Calculated properties

crystal & system & theory & remark & log10 of the first-order rate constant for reaction of the adsorbed species, in s⁻¹, at 250 °C \\
\hline
bare ruthenium(0001) & reaction Hf(NMe2)4 → Hf(NMe2)3* + NMe2* (Hf(NMe2)4 = tetrakis(dimethylamido)hafnium) at a full inhibitor layer of methoxytrimethylsilane (bound by SiMe3(OMe) → SiC4H11O* + ½ H2; 2.5 per nm²), 1.57 nm² cell, gas at 10 Pa & transition-state theory on optB88-vdW//r²SCAN+rVV10 & not checked against measurements; from a constrained structure, not a true saddle; the inhibitors move aside, over an unknown barrier; with estimated vibrations & -3.0 \\
amorphous Al2O3 with 7.2 OH per nm² & reaction O-H* + Hf(NMe2)4 → O-Hf(NMe2)3* + HNMe2 (Hf(NMe2)4 = tetrakis(dimethylamido)hafnium) at a full inhibitor layer of butylphosphonic acid (bound by BuPO3H2 + OH* → PC4H10O3* + H2O; 5.4 per nm²), 1.11 nm² cell, gas at 10 Pa & transition-state theory on HSE06-D3(BJ)//r²SCAN+rVV10 & not checked against measurements; from a constrained structure, not a true saddle; one patch of a glass that a learned potential made; the reference layer relaxed to a lower form; the slab has a lower form; with estimated vibrations & -129.8 \\